Computed values

crystal  symmetry  system  method  remark  result
a free-standing (101) film of 5 cation layers cut from rutile (P42/mnm) SnO2  -  bare  r2SCAN+rVV10  not checked against measurements  σ_surf along the 4.75 Å cell vector (tension-positive convention) 2.85 N/m; transverse surface stress (90° to the 4.75 Å cell axis, tensile > 0) 3.12 N/m; absolute in-plane shear surface stress parallel to the 4.75 Å cell edge 0.00 N/m
gas-phase Mo(CO)3(PH3)⁺ production via e⁻ + Mo(CO)4(PH3) → Mo(CO)3(PH3)⁺ + CO + 2e⁻  -  -  ωB97M-V//ωB97X-D3(BJ)  not checked against measurements; far from the other functionals  thermochemical threshold Eth(0 K) 8.74 eV
Sr-doped polar orthorhombic HfO2 (Pca2₁) with Sr on 3.12% of cation sites and charge-compensating vacancies on 1.56% of O sites  -  (111)-oriented film, ε = 0% (biaxial), one Hf31SrO63 special quasirandom structure, monodomain, x1 along the long cell axis, x3 along P referenced to fluorite  r2SCAN+rVV10  not checked against measurements  substrate-clamped piezoelectric constant d33,f in the out-of-plane direction -2.27 pm/V
gas-phase dissociation CuCp(N2) → CuCp + N2  -  -  r2SCAN-D4//ωB97X-D3(BJ)  not checked against measurements  BDE(0 K) 1.61 eV
Nb–Bi pair (neutral atoms, isolated)  -  lowest-lying state found, classical elastic scattering, repulsive part of the interaction, Nb initially at rest, vs. Bi lab kinetic energy  scalar-relativistic r2SCAN  not checked against measurements  Sn(E = 325 eV) 818 eV Å²; Sn(E = 975 eV) 1550 eV Å²; Sn(E = 3249 eV) 2920 eV Å²; Sn(E = 9748 eV) 4860 eV Å²
4H-SiC  P63mc  F on C's site next to interstitial F, in its lowest form at each charge  HSE06  not checked against measurements  relaxation volume ΔV_rel of the 0 charge state 11.8 Å³; formation energy sensitivity to equibiaxial tensile strain in the (001) plane for the defect with charge 0, ∂E_form/∂ε -297 meV/%; strain derivative of the defect formation energy for uniaxial stress along [100] (tensile strain positive), charge state 0, minimum over defect orientations -124 meV/%; rate of change of the formation energy with uniaxial-stress tensile strain along [100], q = 0, highest value over orientations -106 meV/%
gas-phase reaction Al(MeCp)(CH3)2 → Al(CH3)2 + MeCp  -  -  a collision-limit estimate on PBE0-D3(BJ) with Lindemann falloff  not checked against measurements  upper-limit log10 k (k in s⁻¹) at 300 °C with 100 Pa of N2 as bath gas -9.1
amorphous oxide with a metal composition of In:Ga:Zn = 1:1:2  -  O atom (neighbours Zn at 1.95 Å (which has 4 O), Zn at 2.02 Å (4 O), In at 2.10 Å (6 O), In at 2.19 Å (4 O); 3.03 Å from the defect) at interstitial H (charge -1; as H on metal; nearest metals Zn at 1.7 Å, In at 1.9 Å, Zn at 2.7 Å, Ga at 2.9 Å and Zn at 3.4 Å)  r²SCAN  not checked against measurements; a learned potential made the glass; usually not the lowest form at this charge; includes a lasting rearrangement of the glass; without the cell's charged background, about 0.2 eV higher per unit of positive charge; with the core hole its sign may differ  O 1s binding energy shift in the initial-state approximation, relative to the O mean in the pristine film -0.21 eV; change in the atom's initial-state O 1s binding energy on introducing the defect 0.45 eV
oxygen vacancy in amorphous In–Zn–O (In:Zn = 2:1)  -  structure 5, 168 atoms per cell  r2SCAN + transition-state theory  a learned potential made the glass; not checked against measurements; corrected for the glass's own relaxation  log10(D [cm²/s]) (q = +2, T = 100 °C) -13.4; log10(D [cm²/s]) (q = +2, T = 200 °C) -10.7; log10(D [cm²/s]) (q = +2, T = 300 °C) -9.0; log10(D [cm²/s]) (q = +2, T = 400 °C) -7.9
clean Si(001)-(2×1) whose top two atomic layers are Ge  -  neutral P atom on Si's site, surface supercell of 2.36 nm²  rev-vdW-DF2//r2SCAN+rVV10  r2SCAN+rVV10 missed its lab check; may include the trapping of the dopant's carrier  segregation energy to the 3rd atomic layer from the 9th, between the dimer rows (negative = energetically favored) -0.08 eV; segregation energy from layer 9 to layer 3 (beneath a dimer row), negative if favorable -0.47 eV; ΔE_seg (L9 → L4, trough site between dimer rows), <0 favourable -0.10 eV; ΔE(9→4) under a dimer row, negative when favorable -0.35 eV; E(layer 6) − E(layer 9) -0.09 eV
α-cristobalite SiO2(101) with 4.9 single silanols per nm²  -  C atom (in C4H12N2Si; bonded to 3 H and N; one of 4 alike) of the adsorbed product of the step O-SiH(NMe2)2* + H → O-Si(NMe2)2* + H2 (earlier: SiH(NMe2)3 binds at O-H and loses NMe2 as HNMe2), coverage 0.61 per nm²  r2SCAN+rVV10  the product may have lower forms  minimum C–H bond length 1.09 Å; longest C-H bond distance 1.10 Å; internuclear distance of the carbon-nitrogen bond 1.47 Å; height z (z = 0 at the top heavy atom of the adsorbate-free surface) 1.6 Å
organosilica glass (SiCOH) with Si:CH3 = 3:2 (model composition Si27C18O45H54)  -  one H2O molecule, single-cell bottleneck, center-to-nearest-atom distance 2.19 Å in the pristine glass, closest gas–glass approach 2.23 Å between H and H  r2SCAN on r2SCAN+rVV10 geometries  not checked against measurements; the glass is a bond-switching model; a lower path may be missing; the top is approximate, as no saddle converged  activation energy of permeability (peak of the lowest-barrier path across the glass, gas-phase reference) -0.11 eV; energy barrier for diffusion along the easiest path through the glass (highest point minus lowest-energy site) 0.22 eV
the reaction Me-amd* + HI* → HMe-amd* + I* on Ir(111)  -  HMe-amd: N,N'-dimethylacetamidine, Me-amd: N,N'-dimethylacetamidinate  RPBE//rev-vdW-DF2  -  E_act vs. separately adsorbed reactants 0.48 eV
non-crystalline HfO2 carrying 6.7 OH per nm² of surface  -  O atom (in Cl4MoO; bonded to Mo) of reacted MoOCl4 (split into Cl3MoO (on O) and Cl (on Hf)), adsorbed at a surface density of 0.84 × 10¹⁴ per cm²  r2SCAN ΔSCF on r2SCAN+rVV10 geometries  its lab check passed, but had no case like this; one small patch, and a learned potential made the glass; other products may be lower  initial-state part of BE(O 1s) − BE(substrate O 1s) 2.13 eV
MeOH adsorbed on bare Ti(0001)  -  coverage 0.84 per nm², intact  rev-vdW-DF2  the program warned about an electronic state; at best metastable, as a reacted form is lower in r2SCAN+rVV10  shortest O(adsorbate)-Ti(surface) bond length 2.29 Å
bare Co(0001)  -  reaction Ru(tmm)(CO)3 → Ru(tmm)(CO)2* + CO* (Ru(tmm)(CO)3 = tricarbonyl(trimethylenemethane)ruthenium) at a full inhibitor layer of acetylacetone (enol) (bound by Hacac → C5H7O2* + ½ H2; 2.7 per nm²), less one molecule per cell,, 1.47 nm² cell, gas at 10 Pa  transition-state theory on rev-vdW-DF2//r2SCAN+rVV10  not checked against measurements; a higher saddle may lie on the way; from a constrained structure, not a true saddle; the product can fall back, so it assumes a further step that takes 1 s; with estimated vibrations  lg(r_net / s⁻¹) per site, competing pathways excluded, T = 150 °C -5.8; lg(r_net / s⁻¹) per site, competing pathways excluded, T = 250 °C -4.9; lg(r_net / s⁻¹) per site, competing pathways excluded, T = 350 °C -4.3